formula & symmetry & case & method & remark & result \\
\hline
Zr4IrGa & I422 & (100) surface, 9.9 Å film & DFT-PBEsol & - & E_vac − EF 3.4 eV \\
EuAuAs & P63/mmc & (11-20) surface, 4.4 Å film & DFT-r2SCAN & - & γ_surf 0.9 J m-2 \\
Rb2IrO2F4 & C2/m, No. 12 & - & DFT-r2SCAN & - & E_form -2.0 eV/atom \\
barium scandium silver oxide (Ba2ScAgO4) & P4/mmm, No. 123 & Ti substitutional on Sc (TiSc), 1 in 4 & DFT (LDA) & doubtful: it includes the strain energy of another functional's geometry & ΔE_sub 0.8 eV \\
titanium palladium antimonide (TiPd5Sb) & P4/mmm, No. 123 & Pb substitutional on Sb (PbSb), 1 in 4 & DFT-HSE06 & - & electronic DOS in a window of about ±0.4 eV centered on the Fermi energy 0.347 states/eV per atom \\
calcium magnesium oxide (Ca2MgO3) & P-3m1, No. 164 & (11-20) surface, 9.7 Å film & rev-vdW-DF2 & doubtful: it includes the strain energy of another functional's geometry & γ_surf 1.7 J m-2 \\
scandium manganese rhodium phosphide (ScMn3Rh3P4) & P-6m2, No. 187 & - & DFT-PBEsol & - & net magnetization 0.2 μB per atom \\
intermetallic Hf2PtAl2 & P4/mbm, No. 127 & neutral Pt self-interstitial (Pt(i)), 40-atom cell & DFT-r2SCAN & - & largest displacement of a host atom 1.206 Å \\
intermetallic Ti3Rh4Au (10-10) surface & R-3m, No. 166 & 5.0 Å film & DFT-HSE06 & - & electronic DOS in a window of about ±0.2 eV centered on the Fermi energy 0.440 states/eV per atom \\
ordered Rb0.5Na0.5HgBr3 (11-20) surface & R-3, No. 148 & 10.7 Å film & PBEsol+D3(BJ) & doubtful: it includes the strain energy of another functional's geometry & γ_surf 0.3 J m-2 \\
intermetallic Ir3Pt (100) surface & I4/mmm, No. 139 & 7.7 Å film & r2SCAN+SOC & - & E_vac − EF 5.7 eV \\
WMo2S3Te3 & Cm & sheet, 1 layer & rVV10 & - & cleavage energy Ecl 0.5 J m-2 \\
chalcopyrite lithium aluminum ditelluride (110) surface & - & 20.2 Å film & LAK & - & E_vac − E_VBM 5.9 eV \\
Sr3AlO & Pm-3m & - & AM05 & - & electronic DOS in a window of about ±0.4 eV centered on the Fermi energy 0.700 states/eV per atom \\
KHBr2 (11-20) surface & P63/mmc, No. 194 & 12.8 Å film & DFT-HSE06 & - & E_vac − E_VBM 7.1 eV \\
Co3Ni & Pm-3m & - & DFT-PBEsol & - & net magnetization 1.4 μB per atom \\
magnesium yttrium cobalt carbide (MgY2CoC) & P4/mmm, No. 123 & - & HISS & - & bulk modulus B 99 GPa \\
ordered Hf0.5Ti0.5N (10-10) surface & P-3m1, No. 164 & 3.6 Å film & DFT-r2SCAN & - & electronic DOS in a window of about ±0.2 eV centered on the Fermi energy 0.507 states/eV per atom \\
NiF3 (nickel(III) fluoride) & R-3, No. 148 & - & DFT-r2SCAN & - & net magnetization 0.2 μB per atom \\
SnHgS2 & P-1 & (001) surface, 9.2 Å film & r2SCAN+SOC & doubtful: it includes the strain energy of another functional's geometry & γ_surf 0.5 J m-2 \\
KCaBr3 (potassium calcium bromide) & R-3, No. 148 & neutral vacancy on the Br sublattice (VBr), 30-atom cell & DFT-PBEsol & - & M_tot per cell 1 μ_B; maximum local spin moment 0.051 μ_B \\
Rb2CrH5 & P4/mmm & neutral Rb vacancy, 32-atom cell, from the pure elements & r2SCAN+rVV10 & not the ground state & formation energy 3.9 eV \\
Ti5Ru4Al & P4/mmm & (101) surface, 12.0 Å film & MACE-MPA-0 (machine-learned potential) & - & γ_surf 2.5 J m-2 \\
BaCuBSe3 & C2/m, No. 12 & - & DFT-HSE06 & - & V/N 25 Å3/atom \\
ordered Na2CaGeI0.5Cl5.5 & P1, No. 1 & far pair & DFT-r2SCAN & - & energy change ΔE on forming the pair from isolated defects 0.144 eV \\
NbIr2 & I41/amd & (001) surface, 12.0 Å film & DFT-r2SCAN & - & γ_surf 3.0 J m-2 \\
Ti3Ir2NiGa3 & P-62m & (10-10) surface, 12.3 Å film & vdW-DF-cx & - & E_vac − EF 4.1 eV \\
β-NaFeO2-type magnesium silicon nitride & - & Ni substitutional on Si (NiSi), 1 in 8 & DFT-r2SCAN & doubtful & M_tot per cell 3.993 μ_B; maximum local spin moment 1.864 μ_B \\
hafnium gallium silicide (Hf4GaSi) & I422, No. 97 & - & r2SCAN+SOC & - & electronic DOS in a window of about ±0.4 eV centered on the Fermi energy 0.686 states/eV per atom \\
intermetallic Sc2Pd & Fd-3m, No. 227 & Ag substitutional on Pd (AgPd), 1 in 8 & DFT-r2SCAN & doubtful: the moment doesn't fit the electron count, so bands are partly filled on this k-mesh & M_tot per cell 0.752 μ_B; maximum local spin moment 0.055 μ_B \\
Ir2RhAl8 & Immm & (001) surface, 17.1 Å film & DFT-r2SCAN & - & calculated E_gap 0.0 eV \\
intermetallic LaAu2ZnAl & F222, No. 22 & - & DFT-r2SCAN & doubtful: two programs disagree under PBEsol & b 6.111 Å; c-axis length 11.29 Å \\